monolayer antimonene on NbSe2
functional: r2SCAN+rVV10
unrelaxed work of adhesion: 0.320 J m⁻²
equilibrium interlayer distance deq: 3.211 Å
contact work function: 5.804 eV
E_vac(with sheet) − E_vac(without sheet): -0.926 eV

monolayer h-BN on Re(10-10)
functional: r2SCAN+rVV10
unrelaxed work of adhesion: 0.737 J m⁻²
equilibrium interlayer distance deq: 2.926 Å
contact work function: 4.808 eV
E_vac(with sheet) − E_vac(without sheet): -1.099 eV

1L TiS3 contacted by Pt(111)
functional: r2SCAN+rVV10
unrelaxed work of adhesion: 1.418 J m⁻²
equilibrium interlayer distance deq: 2.295 Å
contact work function: 5.800 eV
E_vac(with sheet) − E_vac(without sheet): -0.858 eV

1L InSe contacted by Pd(100)
functional: r2SCAN+rVV10
unrelaxed work of adhesion: 1.380 J m⁻²
equilibrium interlayer distance deq: 2.12 Å
contact work function: 5.153 eV
E_vac(with sheet) − E_vac(without sheet): -0.410 eV

1L GaS contacted by Ti(10-11)
functional: r2SCAN+rVV10
remark: the sheet didn't stay whole
unrelaxed work of adhesion: 6.599 J m⁻²
equilibrium interlayer distance deq: 1.468 Å
contact work function: 4.122 eV
E_vac(with sheet) − E_vac(without sheet): 1.025 eV

1L GaS contacted by Rh(111)
functional: r2SCAN+rVV10
unrelaxed work of adhesion: 1.234 J m⁻²
equilibrium interlayer distance deq: 2.188 Å
contact work function: 5.216 eV
E_vac(with sheet) − E_vac(without sheet): -0.685 eV

monolayer SnSe2 on Tl(10-10)
functional: r2SCAN+rVV10
unrelaxed work of adhesion: 0.679 J m⁻²
equilibrium interlayer distance deq: 2.519 Å
contact work function: 3.693 eV
E_vac(with sheet) − E_vac(without sheet): 1.399 eV

monolayer MoSSe (S side down) on Ta2Se
functional: r2SCAN+rVV10
unrelaxed work of adhesion: 0.370 J m⁻²
equilibrium interlayer distance deq: 3.253 Å
contact work function: 3.764 eV
E_vac(with sheet) − E_vac(without sheet): 0.068 eV